First-principles data

r²SCAN predicts that tetragonal Cu4 Sn4 Ti3 (I-42m, no. 121) has a D_calc of 6.80 g cm⁻³, a formation energy ΔE_cp relative to the most competing phases of 39 meV per atom and a cohesion energy of 4.02 eV/atom.
r²SCAN+rVV10 gives rhombohedral Ba1 Ca1 Te2 (R-3m, no. 166) a D_calc of 4.81 g cm⁻³, a formation energy ΔE_cp relative to the most competing phases of 30 meV per atom and a cohesion energy of 4.35 eV/atom.
HSEsol gives cubic C1 N3 Th4 (Pm-3m, no. 221) a D_calc of 11.77 g cm⁻³ and a formation energy ΔE_cp relative to the most competing phases of 8 meV per atom.
r²SCAN gives RhCu3H (P63mc) a D_calc of 9.56 g cm⁻³, a formation energy ΔE_cp relative to the most competing phases of 15 meV per atom, a cohesion energy of 3.89 eV/atom and a density of states at the Fermi level of 0.40 per eV per atom.
r²SCAN predicts that rhombohedral In4 N6 Zn5 (R-3m, no. 166) has a D_calc of 6.05 g cm⁻³, a formation energy ΔE_cp relative to the most competing phases of 43 meV per atom and a cohesion energy of 3.07 eV/atom.
r²SCAN gives monoclinic Bi1 La1 O9 W2 (P21/c, no. 14) a D_calc of 8.02 g cm⁻³, a formation energy ΔE_cp relative to the most competing phases of 44 meV per atom and a cohesion energy of 6.14 eV/atom.
r²SCAN gives Pd6HgAl (Fm-3m) a D_calc of 11.69 g cm⁻³, a formation energy ΔE_cp relative to the most competing phases of 69 meV per atom, a cohesion energy of 3.93 eV/atom and a density of states at the Fermi level of 0.77 per eV per atom.
r²SCAN predicts that cubic Zr2C (Fd-3m) has a D_calc of 6.16 g cm⁻³, a formation energy ΔE_cp relative to the most competing phases of -3 meV per atom, a cohesion energy of 7.07 eV/atom and a density of states at the Fermi level of 0.29 per eV per atom.